When monoclinic KV₂AsO₈ (C2/m, #12) is calculated with r²SCAN, the electron occupation of the 4p subshell per arsenic atom is 1.1, the occupied As 4p band center relative to the valence band maximum is -5.80 eV, the electron occupation of the 2p subshell per oxygen atom is 4.8 and the occupied O 2p band center relative to the valence band maximum is -2.30 eV.
When RbFe2F6 (Pnma) is calculated with r²SCAN+U, the electron occupation of the 4p subshell per rubidium atom is 6.0, the occupied Rb 4p band center relative to the valence band maximum is -10.27 eV, the electron occupation of the 3d subshell per iron atom is 5.8, the occupied Fe 3d band center relative to the valence band maximum is -5.47 eV, the electron occupation of the 2p subshell per fluorine atom is 5.7 and the occupied F 2p band center relative to the valence band maximum is -5.18 eV.
We ran r²SCAN on YNiCu (P-6m2) and found that its electron occupation of the 4d subshell per yttrium atom is 2.2, its Y 4d-band center vs. EF (occupied states) is -2.53 eV, its electron occupation of the 3d subshell per nickel atom is 9.0, its Ni 3d-band center vs. EF (occupied states) is -1.67 eV, its electron occupation of the 3d subshell per copper atom is 9.7 and its Cu 3d-band center vs. EF (occupied states) is -3.42 eV.
We ran r²SCAN on orthorhombic LaNi₅Sn₂ (Immm, #71) and found that its electron occupation of the 5s subshell per tin atom is 1.5, its Sn 5s-band center vs. EF (occupied states) is -7.90 eV, its electron occupation of the 5p subshell per tin atom is 2.9 and its Sn 5p-band center vs. EF (occupied states) is -3.29 eV.
We ran r²SCAN on trigonal CsRuInH₆ (P312, #149) and found that its electron occupation of the 5p subshell per cesium atom is 6.0, its occupied Cs 5p band center relative to the valence band maximum is -8.64 eV, its electron occupation of the 4d subshell per ruthenium atom is 7.5, its occupied Ru 4d band center relative to the valence band maximum is -1.37 eV, its electron occupation of the 5s subshell per indium atom is 1.0 and its occupied In 5s band center relative to the valence band maximum is -5.10 eV.
We ran r²SCAN on tetragonal Y₂FeCoSi₂ (P-4m2, #115) and found that its electron occupation of the 4d subshell per yttrium atom is 2.2, its Y 4d-band center vs. EF (occupied states) is -2.17 eV, its electron occupation of the 3d subshell per iron atom is 7.0, its Fe 3d-band center vs. EF (occupied states) is -1.88 eV, its electron occupation of the 3d subshell per cobalt atom is 7.9 and its Co 3d-band center vs. EF (occupied states) is -2.17 eV.
When monoclinic La₃Au₂Al₄ (C2/m, #12) is calculated with r²SCAN, the electron occupation of the 5d subshell per lanthanum atom is 2.2, the La 5d-band center vs. EF (occupied states) is -1.79 eV, the electron occupation of the 4f subshell per lanthanum atom is 0.1, the La 4f-band center vs. EF (occupied states) is -1.42 eV, the electron occupation of the 5d subshell per gold atom is 9.5 and the Au 5d-band center vs. EF (occupied states) is -5.30 eV.
When CHN5O2 (P21) is calculated with r²SCAN+rVV10, the electron occupation of the 2p subshell per nitrogen atom is 2.9 and the occupied N 2p band center relative to the valence band maximum is -4.20 eV.
We ran r²SCAN on monoclinic K₂Pt(CO₃)₂ (C2/m, #12) and found that its electron occupation of the 2p subshell per oxygen atom is 4.7 and its occupied O 2p band center relative to the valence band maximum is -4.54 eV.
When orthorhombic VCrB₃ (Cmcm, #63) is calculated with r²SCAN, the electron occupation of the 3d subshell per vanadium atom is 3.9, the V 3d-band center vs. EF (occupied states) is -2.66 eV, the electron occupation of the 3d subshell per chromium atom is 5.0, the Cr 3d-band center vs. EF (occupied states) is -2.93 eV, the electron occupation of the 2p subshell per boron atom is 2.6 and the B 2p-band center vs. EF (occupied states) is -5.59 eV.
We ran r²SCAN on In5Al (I4/mcm) and found that its electron occupation of the 5s subshell per indium atom is 1.3, its In 5s-band center vs. EF (occupied states) is -4.70 eV, its electron occupation of the 5p subshell per indium atom is 1.7, its In 5p-band center vs. EF (occupied states) is -3.51 eV, its electron occupation of the 3p subshell per aluminum atom is 2.0 and its Al 3p-band center vs. EF (occupied states) is -4.05 eV.
When La2YScSb4 (P2/m) is calculated with r²SCAN+rVV10, the electron occupation of the 5d subshell per lanthanum atom is 2.0, the electron occupation of the 4f subshell per lanthanum atom is 0.2, the La 4f-band center vs. EF (occupied states) is -1.36 eV, the electron occupation of the 4d subshell per yttrium atom is 2.0, the electron occupation of the 3d subshell per scandium atom is 1.7 and the Sc 3d-band center vs. EF (occupied states) is -1.76 eV.
We ran r²SCAN on orthorhombic La₃Cu₂Zn (Cmmm, #65) and found that its electron occupation of the 3d subshell per zinc atom is 9.9 and its Zn 3d-band center vs. EF (occupied states) is -7.20 eV.
We ran r²SCAN+rVV10 on K3CePu3Se8 (R-3m) and found that its electron occupation of the 5f subshell per plutonium atom is 5.2, its Pu 5f-band center vs. EF (occupied states) is -1.08 eV, its electron occupation of the 4p subshell per selenium atom is 4.6 and its Se 4p-band center vs. EF (occupied states) is -2.37 eV.
We ran r²SCAN on TaIrCu (Imm2) and found that its electron occupation of the 5d subshell per tantalum atom is 4.0, its Ta 5d-band center vs. EF (occupied states) is -3.12 eV, its electron occupation of the 5d subshell per iridium atom is 8.0, its Ir 5d-band center vs. EF (occupied states) is -3.37 eV, its electron occupation of the 3d subshell per copper atom is 9.6 and its Cu 3d-band center vs. EF (occupied states) is -3.43 eV.
When orthorhombic Ca₄SbNSe (Cmcm, #63) is calculated with r²SCAN+rVV10, the electron occupation of the 4p subshell per selenium atom is 5.4 and the occupied Se 4p band center relative to the valence band maximum is -3.16 eV.
We ran r²SCAN on tetragonal Nb₃W₄Cr (P4/mmm, #123) and found that its electron occupation of the 4d subshell per niobium atom is 4.3, its Nb 4d-band center vs. EF (occupied states) is -2.29 eV, its electron occupation of the 5d subshell per tungsten atom is 4.9, its W 5d-band center vs. EF (occupied states) is -2.27 eV, its electron occupation of the 3d subshell per chromium atom is 5.1 and its Cr 3d-band center vs. EF (occupied states) is -1.95 eV.
We ran r²SCAN on tetragonal MgPd₆Ag₂ (P4₂/mnm, #136) and found that its electron occupation of the 4d subshell per palladium atom is 9.4, its Pd 4d-band center vs. EF (occupied states) is -2.24 eV, its electron occupation of the 4d subshell per silver atom is 9.8 and its Ag 4d-band center vs. EF (occupied states) is -4.45 eV.
When monoclinic SrZrSi₂O₇ (P2₁/c, #14) is calculated with r²SCAN, the electron occupation of the 4d subshell per zirconium atom is 1.7, the occupied Zr 4d band center relative to the valence band maximum is -3.19 eV, the electron occupation of the 3p subshell per silicon atom is 0.9, the occupied Si 3p band center relative to the valence band maximum is -3.89 eV, the electron occupation of the 2p subshell per oxygen atom is 5.1 and the occupied O 2p band center relative to the valence band maximum is -2.26 eV.
We ran r²SCAN on rhombohedral Au₁₂Zn₆Ge (R-3, #148) and found that its electron occupation of the 5d subshell per gold atom is 9.8, its Au 5d-band center vs. EF (occupied states) is -4.81 eV, its electron occupation of the 3d subshell per zinc atom is 10, its Zn 3d-band center vs. EF (occupied states) is -7.80 eV, its electron occupation of the 4s subshell per germanium atom is 1.9 and its Ge 4s-band center vs. EF (occupied states) is -7.96 eV.
We ran r²SCAN+U on orthorhombic YBiCr₂O₈ (F222, #22) and found that its electron occupation of the 3d subshell per chromium atom is 3.9, its occupied Cr 3d band center relative to the valence band maximum is -5.08 eV, its electron occupation of the 2p subshell per oxygen atom is 4.8 and its occupied O 2p band center relative to the valence band maximum is -4.32 eV.
When orthorhombic Pb₂USe₄ (Pbam, #55) is calculated with r²SCAN+rVV10, the electron occupation of the 6s subshell per lead atom is 1.9, the occupied Pb 6s band center relative to the valence band maximum is -7.73 eV, the electron occupation of the 6p subshell per lead atom is 1.6, the electron occupation of the 6d subshell per uranium atom is 2.3, the electron occupation of the 5f subshell per uranium atom is 2.9 and the occupied U 5f band center relative to the valence band maximum is -0.81 eV.
When triclinic C₇H₉N₂O₄P (P-1, #2) is calculated with r²SCAN+rVV10, the electron occupation of the 2p subshell per oxygen atom is 5.0, the occupied O 2p band center relative to the valence band maximum is -2.81 eV, the electron occupation of the 2p subshell per nitrogen atom is 3.7 and the occupied N 2p band center relative to the valence band maximum is -4.94 eV.
When monoclinic Ba₄RhAsBr₂ (P2/m, #10) is calculated with r²SCAN+rVV10, the electron occupation of the 4p subshell per arsenic atom is 5.0, the occupied As 4p band center relative to the valence band maximum is -0.64 eV, the electron occupation of the 4p subshell per bromine atom is 5.8 and the occupied Br 4p band center relative to the valence band maximum is -4.30 eV.